Simulation summary

We ran RPBE//rev-vdW-DF2 on the reaction cyclo[CCCHCHCHCH]* → CHCHCHCHCC* on Mo(111) (remark: not checked against measurements) and found that its ΔE_r (each adsorbed species calculated separately) is -0.24 eV. When the reaction PhEt* + O* → cyclo[C(CH2CH2)CHCHCHCHCH]* + OH* on Ru(10-15) (PhEt: ethylbenzene) is calculated with optB88-vdW//rev-vdW-DF2 (remark: not checked against measurements), the ΔE_r (each adsorbed species calculated separately) is 0.05 eV.